{"formula": "MoAlN2", "sg": "P4/mmm, #123", "case": "on the lattice of MoVN2", "xc": "PBE", "remark": "doubtful", "DOS within ~0.2 eV of E_F [states/eV per atom]": 0.516}
{"formula": "HCrSe2", "sg": "Cmcm, #63", "xc": "LDA", "DOS within ~0.2 eV of E_F [states/eV per atom]": 0.172, "spin polarisation of the electronic states near the Fermi level [%]": 97.71, "maximum site-projected spin moment [Bohr magnetons]": 3.240}
{"formula": "ThAs", "sg": "Pm-3m", "xc": "PBEsol", "DOS within ~0.2 eV of E_F [states/eV per atom]": 0.782, "average Fermi velocity [10⁵ m/s]": 4.790}
{"formula": "ZrTaCSi", "sg": "R3m", "case": "at 16 GPa", "xc": "PBE", "DOS within ~0.2 eV of E_F [states/eV per atom]": 0.607, "average Fermi velocity [10⁵ m/s]": 4.304}
{"formula": "LaRe3Si2", "sg": "P6/mmm, #191", "xc": "r2SCAN", "remark": "doubtful", "DOS within ~0.2 eV of E_F [states/eV per atom]": 0.666}
{"formula": "KLaCr2O6", "sg": "P4/mmm, #123", "case": "at 2 GPa", "xc": "r2SCAN", "DOS within ~0.2 eV of E_F [states/eV per atom]": 0.358, "spin polarisation of the electronic states near the Fermi level [%]": 100, "maximum site-projected spin moment [Bohr magnetons]": 1.642}
{"formula": "MoB2", "sg": "P6/mmm", "case": "on the lattice of VB2", "xc": "SCAN", "DOS within ~0.2 eV of E_F [states/eV per atom]": 0.375, "average Fermi velocity [10⁵ m/s]": 7.934}
{"formula": "LuAuGe", "sg": "P6_3mc, #186", "xc": "r2SCAN", "remark": "doubtful", "DOS within ~0.2 eV of E_F [states/eV per atom]": 0.107}